Computed values

We ran r2SCAN with HSE06's shift on a-ZnO–In₂O₃–Ga₂O₃ (64.9 mol% ZnO, 27 mol% In₂O₃, 8.1 mol% Ga₂O₃) (remark: a learned potential made the glass) and found that its refractive index at a wavelength of 633 nm is 2.094.
When a-(SiO₂)₀.₅₉₄(La₂O₃)₀.₁₄₃(BaO)₀.₂₆₃ is calculated with r2SCAN with HSE06's shift (remark: a learned potential made the glass), the refractive index at a wavelength of 633 nm is 1.704.
When a-N₄₁Si₃₀H₂₉ (2.183 g/cm3) is calculated with r2SCAN with HSE06's shift (remark: a learned potential made the glass; this method failed a lab check: refractive index), the refractive index at a wavelength of 633 nm is 1.862.
We ran r2SCAN with HSE06's shift on a-(SiO₂)₀.₄₄(La₂O₃)₀.₁₈₇(Al₂O₃)₀.₁₄₇(SrO)₀.₂₂₇ (remark: a learned potential made the glass) and found that its refractive index at a wavelength of 633 nm is 1.731.